{"formula": "isolated W adatom on Ru(10-10)", "xc": "PBEsol", "nearest-neighbor Ru distance at the lowest-energy site [Å]": 2.41, "zad − z_top(clean) at the lowest-energy site [Å]": 1.34, "atoms-in-molecules (AIM) charge at the lowest-energy site [e]": 0.48, "abs(ms) of the adatom from Hirshfeld partitioning, lowest-energy adsorption site [Bohr magnetons]": 0.00}